First-principles data

HSE predicts that CaPtAl in Pnma (r2SCAN structure, axes b < a < c) has a G/A (ballistic) across (001) of 0.288 ×10¹⁵ S/m², a G/A (ballistic) across (100) of 0.423 ×10¹⁵ S/m², a G/A (ballistic) across (010) of 0.610 ×10¹⁵ S/m², a G/A (ballistic) across (110) of 0.590 ×10¹⁵ S/m², a G/A (ballistic) across (101) of 0.374 ×10¹⁵ S/m² and a G/A (ballistic) across (011) of 0.553 ×10¹⁵ S/m².
r²SCAN gives LuAl in Pbcm, No. 57 (crystal structure from r2SCAN, cell edges c, a, b in order of increasing length) a G/A (ballistic) across (111) of 0.351 ×10¹⁵ S/m².